Calculated properties

Within HSE06, a film with its surfaces parallel to the (100) planes of EuZnSbF (around 8 angstroms thick, outermost antimony swapped out for arsenic) is found to have an E_vac − E_CBM of 1.94 eV.
Within optB86b-vdW, MgAuBiTe3(110) surface in P21/m, No. 11 (7.8 Å thick layer) is found to have an E_vac − E_CBM of 4.03 eV.
double perovskite MgLa2IrO6(010) surface (8.4 Å thick layer) was studied in HISS (remark: doubtful: this k-mesh is coarse for a metal), where its E_vac − E_CBM equals 3.56 eV.
Within mBEEF, the (11-20) surface of BaRhO6I in P312 (7.9 Å film) is found to have an E_vac − E_CBM of 4.71 eV.
The (11-20) surface of NiAs-type MgTe in P63/mmc (10.5 Å film) was studied in TASK, where its E_vac − E_CBM equals 2.70 eV.
An isolated sheet of CaSb2O4 in C2/m, No. 12 (thickness of 2 layers) was studied in LDA, where its E_vac − E_CBM equals 2.54 eV.
A sheet of In4Se3S was studied in HSE03 (remark: doubtful), where its E_vac − E_CBM equals 4.20 eV.
The (11-20) surface of MgCN2 in R-3m (9.8 Å film) was studied in SCAN, where its E_vac − E_CBM equals 1.59 eV.
Within r2SCAN+D3(BJ), an isolated sheet of Zr3S3Se2Te in Cm, No. 8 (thickness of 2 layers) (remark: doubtful) is found to have an E_vac − E_CBM of 5.12 eV.
ordered In0.5Ga1.5NSb(010) surface in Cm, No. 8 (3.8 Å thick layer) was studied in r2SCAN+SOC, where its E_vac − E_CBM equals 3.19 eV.
Within HSE06, TlAsSe3(100) surface in P21, No. 4 (14.3 Å thick layer) is found to have an E_vac − E_CBM of 3.57 eV.
Within r²SCAN, ordered Ga0.5Al0.5As0.5Sb0.5(11-20) surface in R3m, No. 160 (4.2 Å thick layer) is found to have an E_vac − E_CBM of 3.65 eV.
Within HISS, gallium vanadate(001) surface in C2/m, No. 12 (18.6 Å thick layer) is found to have an E_vac − E_CBM of 4.17 eV.
Within r²SCAN, the (11-20) surface of PbSnPo2 in R-3m (9.2 Å film) is found to have an E_vac − E_CBM of 3.93 eV.
Within r2SCAN+rVV10+SOC, Y2Cu2O5(010) surface in C2/m, No. 12 (7.8 Å thick layer) is found to have an E_vac − E_CBM of 4.28 eV.
ordered Rb0.6Li0.4I(010) surface in Immm, No. 71 (9.1 Å thick layer) was studied in r²SCAN, where its E_vac − E_CBM equals 1.63 eV.